Simulation summary

Formula	Space group	System	Theory	Remark	Result
CoNi2Se4	No. 12	under biaxial strain of +1% in the (010) plane	PBEsol+DMFT	-	maximum PM-phase persistent d-shell moment 0.247 Bohr magnetons; largest instantaneous d-shell moment m_inst 1.433 Bohr magnetons; quasiparticle mass enhancement 1.366
Ta4BC	P4/mbm	-	PET-OMat-S (machine-learned potential)	-	V/N 13.5 Å3/atom
Ru2BC3	No. 42	-	r2SCAN meta-GGA	-	bulk modulus K 239 GPa
Ru3CoNi4	No. 123	-	DFT (PBEsol)	doubtful	MAE per atom (> 0 for easy axis) 0.017 meV atom⁻¹; uniaxial magnetocrystalline anisotropy constant Ku (positive for easy axis) 0.229 MJ/m³